Simulation summary

When Zn6AgTi7O21 in R3 (far pair) is calculated with r2SCAN, the net spin moment of the cell is 2 μB, the largest spin moment on one atom is 0.722 μB and the interaction energy of the pair (negative for attraction) is -0.282 eV. When V_Ta[0] (site 1 of 2) in Ta2WSe2Te4 in #156 (36-atom host supercell) is calculated with rVV10 (remark: doubtful: the cells may differ in a second way, such as a distortion that only some of them made, so their differences needn't come from the stated change), the density of states within about 0.4 eV of the Fermi level is 0.481 states/eV per atom. We ran r2SCAN on V_Te[0] in Sc2BiTe in #166 (28-atom host supercell) and found that its density of states within about 0.4 eV of the Fermi level is 0.587 states/eV per atom. When the (110) surface of In2PAs in Pmn21 (8.2 Å film) is calculated with HSE06, the surface energy is 0.8 J/m². When the (101) Ti4RhCo surface in #123 (film thickness 11.4 Å) is calculated with r2SCAN+rVV10, the density of states within about 0.2 eV of the Fermi level is 0.759 states/eV per atom, the spin polarisation near the Fermi level is 1.58 % and the largest spin moment on one atom is 1.270 μB. When SrCoNiP2 in I-4m2 is calculated with OFR2, the net magnetic moment is 0.2 μB per atom. We ran r2SCAN on Cd2GeSe4 in Fmm2 and found that its onset of strong absorption (10 per μm) is 2.665 eV, its reflectance at 589 nm is 24.71 %, its refractive index at 589 nm is 2.967, its extinction coefficient at 589 nm is 0.162, its refractive index at 193 nm is 2.001 and its extinction coefficient at 193 nm is 1.627. When Al_As[0] (site 5 of 6) in Ga2AlAs3 in #156 (pure-element reservoirs, 36-atom supercell) is calculated with MS2 (remark: doubtful: it includes the strain energy of another functional's geometry), the formation energy is 2.7 eV. We ran DD-r2SCANH on V_Ge[0] in Si4C3Ge in #26 (32-atom host supercell) and found that its calculated widest gap near the Fermi level is 0.765 eV and its calculated gap between filled and empty levels is 0.000 eV. We ran HSE06 on the (10-10) Ru5Ni surface in #155 (film thickness 8.0 Å) and found that its density of states within about 0.2 eV of the Fermi level is 0.899 states/eV per atom. When Ni5Cu7 in P3m1 is calculated with r2SCAN+rVV10, the density of states within about 0.4 eV of the Fermi level is 0.711 states/eV per atom, the spin polarisation near the Fermi level is -51.58 % and the largest spin moment on one atom is 0.737 μB. When TiMoAlC in #186 is calculated with PET-OMAD-S (machine-learned potential), the lowest optical phonon at the zone centre (negative if imaginary) is 86.97 cm⁻¹.